{"formula": "Li2CoP4O12", "sg": "C2/c", "xc": "r2SCAN+U", "average QTAIM atomic volume of Li [Å³]": 3.8, "average QTAIM atomic volume of Co [Å³]": 9.2, "average QTAIM atomic volume of P [Å³]": 2.8, "average QTAIM atomic volume of O [Å³]": 16.9}
{"formula": "hexagonal Hf3Al", "sg": "P6_3/mmc", "xc": "r2SCAN meta-GGA", "average QTAIM atomic volume of Hf [Å³]": 20.1, "average QTAIM atomic volume of Al [Å³]": 20.7}
{"formula": "rhombohedral La6CoRh", "sg": "R-3", "xc": "r2SCAN meta-GGA", "average QTAIM atomic volume of La [Å³]": 35.1, "average QTAIM atomic volume of Co [Å³]": 27.6, "average QTAIM atomic volume of Rh [Å³]": 33.3}
{"formula": "orthorhombic RhSbSe", "sg": "Pmn2_1", "xc": "r2SCAN meta-GGA", "average QTAIM atomic volume of Rh [Å³]": 17.8, "average QTAIM atomic volume of Sb [Å³]": 21.9, "average QTAIM atomic volume of Se [Å³]": 22.6}
{"formula": "hexagonal La3Pd2PtIn3", "sg": "P-62m", "xc": "r2SCAN meta-GGA", "average QTAIM atomic volume of La [Å³]": 22.7, "average QTAIM atomic volume of Pd [Å³]": 26.4, "average QTAIM atomic volume of Pt [Å³]": 26.1, "average QTAIM atomic volume of In [Å³]": 23.5}
{"formula": "Na3ScPu2Se6", "sg": "C2/m", "xc": "r2SCAN+rVV10", "average QTAIM atomic volume of Na [Å³]": 9.5, "average QTAIM atomic volume of Sc [Å³]": 11.1, "average QTAIM atomic volume of Pu [Å³]": 21.3, "average QTAIM atomic volume of Se [Å³]": 36.6}
{"formula": "orthorhombic Ta2Ni3Rh3", "sg": "Pmmm", "xc": "r2SCAN meta-GGA", "average QTAIM atomic volume of Ta [Å³]": 12.3, "average QTAIM atomic volume of Ni [Å³]": 11.7, "average QTAIM atomic volume of Rh [Å³]": 15.5}
{"formula": "monoclinic Cs4AgAuI2", "sg": "P2/m", "xc": "r2SCAN+rVV10", "average QTAIM atomic volume of Cs [Å³]": 42.7, "average QTAIM atomic volume of Ag [Å³]": 55.9, "average QTAIM atomic volume of Au [Å³]": 54.2, "average QTAIM atomic volume of I [Å³]": 63.5}
{"formula": "monoclinic La4Ni2Pd5", "sg": "P2/m", "xc": "r2SCAN meta-GGA", "average QTAIM atomic volume of La [Å³]": 21.3, "average QTAIM atomic volume of Ni [Å³]": 17.8, "average QTAIM atomic volume of Pd [Å³]": 23.1}
{"formula": "NiIr5Ga4", "sg": "P4/mmm", "xc": "r2SCAN meta-GGA", "average QTAIM atomic volume of Ni [Å³]": 9.5, "average QTAIM atomic volume of Ir [Å³]": 17.6, "average QTAIM atomic volume of Ga [Å³]": 9.6}
{"formula": "ErYO2Te", "sg": "P21/m", "xc": "r2SCAN meta-GGA", "average QTAIM atomic volume of Er [Å³]": 14.4, "average QTAIM atomic volume of Y [Å³]": 13.9, "average QTAIM atomic volume of O [Å³]": 13.9, "average QTAIM atomic volume of Te [Å³]": 43.9}
{"formula": "tetragonal ZrNi2Ir", "sg": "P4/mmm", "xc": "r2SCAN meta-GGA", "average QTAIM atomic volume of Zr [Å³]": 11.6, "average QTAIM atomic volume of Ni [Å³]": 12.3, "average QTAIM atomic volume of Ir [Å³]": 19.1}
{"formula": "Sc3WRu4", "sg": "R-3m", "xc": "r2SCAN meta-GGA", "average QTAIM atomic volume of Sc [Å³]": 9.7, "average QTAIM atomic volume of W [Å³]": 15.5, "average QTAIM atomic volume of Ru [Å³]": 20.5}
{"formula": "rhombohedral Sc4Ir2Zn", "sg": "R-3m", "xc": "r2SCAN meta-GGA", "average QTAIM atomic volume of Sc [Å³]": 11.5, "average QTAIM atomic volume of Ir [Å³]": 34.3, "average QTAIM atomic volume of Zn [Å³]": 18.2}
{"formula": "trigonal MgAg2ZnGa", "sg": "P3m1", "xc": "r2SCAN meta-GGA", "average QTAIM atomic volume of Mg [Å³]": 6.6, "average QTAIM atomic volume of Ag [Å³]": 23.6, "average QTAIM atomic volume of Zn [Å³]": 17.6, "average QTAIM atomic volume of Ga [Å³]": 20.2}
{"formula": "SrMg", "sg": "Cmcm", "xc": "r2SCAN meta-GGA", "average QTAIM atomic volume of Sr [Å³]": 27.9, "average QTAIM atomic volume of Mg [Å³]": 50.9}
{"formula": "monoclinic La6Pd2O", "sg": "P2_1/c", "xc": "r2SCAN meta-GGA", "average QTAIM atomic volume of La [Å³]": 30.0, "average QTAIM atomic volume of Pd [Å³]": 32.3, "average QTAIM atomic volume of O [Å³]": 13.7}
{"formula": "C7H7N2O8Pr", "sg": "P-1", "xc": "r2SCAN+rVV10", "average QTAIM atomic volume of Pr [Å³]": 16.3, "average QTAIM atomic volume of C [Å³]": 7.5, "average QTAIM atomic volume of O [Å³]": 15.9, "average QTAIM atomic volume of N [Å³]": 14.0, "average QTAIM atomic volume of H [Å³]": 3.6}
{"formula": "monoclinic LaMg9Ag3", "sg": "C2/m", "xc": "r2SCAN meta-GGA", "average QTAIM atomic volume of La [Å³]": 28.8, "average QTAIM atomic volume of Mg [Å³]": 12.3, "average QTAIM atomic volume of Ag [Å³]": 47.2}
{"formula": "trigonal FeInF6", "sg": "P-31c", "xc": "r2SCAN+U", "average QTAIM atomic volume of Fe [Å³]": 7.2, "average QTAIM atomic volume of In [Å³]": 11.1, "average QTAIM atomic volume of F [Å³]": 14.4}
{"formula": "tetragonal Sc4NiRh3", "sg": "P4/mmm", "xc": "r2SCAN meta-GGA", "average QTAIM atomic volume of Sc [Å³]": 10.3, "average QTAIM atomic volume of Ni [Å³]": 20.2, "average QTAIM atomic volume of Rh [Å³]": 23.1}
{"formula": "orthorhombic NiZrS2", "sg": "Pnma", "xc": "r2SCAN meta-GGA", "average QTAIM atomic volume of Ni [Å³]": 11.9, "average QTAIM atomic volume of Zr [Å³]": 12.7, "average QTAIM atomic volume of S [Å³]": 22.1}
{"formula": "orthorhombic BaHo2ZnO5", "sg": "Pnma", "xc": "r2SCAN meta-GGA", "average QTAIM atomic volume of Ba [Å³]": 22.6, "average QTAIM atomic volume of Ho [Å³]": 12.6, "average QTAIM atomic volume of Zn [Å³]": 9.3, "average QTAIM atomic volume of O [Å³]": 13.1}
{"formula": "monoclinic AgNI", "sg": "P2_1/c", "xc": "r2SCAN+rVV10", "average QTAIM atomic volume of Ag [Å³]": 20.3, "average QTAIM atomic volume of N [Å³]": 19.4, "average QTAIM atomic volume of I [Å³]": 41.6}
{"formula": "Sc3HfRh2", "sg": "Pmc21", "xc": "r2SCAN meta-GGA", "average QTAIM atomic volume of Sc [Å³]": 12.1, "average QTAIM atomic volume of Hf [Å³]": 17.6, "average QTAIM atomic volume of Rh [Å³]": 31.8}
{"formula": "tetragonal La2ZnSb4", "sg": "P-4m2", "xc": "r2SCAN+rVV10", "average QTAIM atomic volume of La [Å³]": 23.1, "average QTAIM atomic volume of Zn [Å³]": 16.8, "average QTAIM atomic volume of Sb [Å³]": 34.0}
{"formula": "ZnSb2O4", "sg": "P42/mbc", "xc": "r2SCAN meta-GGA", "average QTAIM atomic volume of Zn [Å³]": 8.7, "average QTAIM atomic volume of Sb [Å³]": 22.6, "average QTAIM atomic volume of O [Å³]": 13.8}
{"formula": "Na2Li3IrO6", "sg": "C2/m", "xc": "r2SCAN meta-GGA", "average QTAIM atomic volume of Na [Å³]": 7.2, "average QTAIM atomic volume of Li [Å³]": 3.2, "average QTAIM atomic volume of Ir [Å³]": 10.2, "average QTAIM atomic volume of O [Å³]": 14.7}
{"formula": "orthorhombic Y3ScSb2", "sg": "Immm", "xc": "r2SCAN+rVV10", "average QTAIM atomic volume of Y [Å³]": 19.6, "average QTAIM atomic volume of Sc [Å³]": 18.5, "average QTAIM atomic volume of Sb [Å³]": 41.9}
{"formula": "C8H6Br2Cl2CuN4", "sg": "P21/c", "xc": "r2SCAN+rVV10", "average QTAIM atomic volume of Cu [Å³]": 11.3, "average QTAIM atomic volume of C [Å³]": 9.5, "average QTAIM atomic volume of N [Å³]": 14.2, "average QTAIM atomic volume of H [Å³]": 5.3, "average QTAIM atomic volume of Br [Å³]": 33.4, "average QTAIM atomic volume of Cl [Å³]": 29.6}
{"formula": "triclinic Ti6Ni5Ga", "sg": "P-1", "xc": "r2SCAN meta-GGA", "average QTAIM atomic volume of Ti [Å³]": 10.5, "average QTAIM atomic volume of Ni [Å³]": 16.8, "average QTAIM atomic volume of Ga [Å³]": 18.2}
{"formula": "tetragonal Sr2ZnIrO6", "sg": "I4/m", "xc": "r2SCAN meta-GGA", "average QTAIM atomic volume of Sr [Å³]": 15.8, "average QTAIM atomic volume of Zn [Å³]": 8.1, "average QTAIM atomic volume of Ir [Å³]": 10.3, "average QTAIM atomic volume of O [Å³]": 12.3}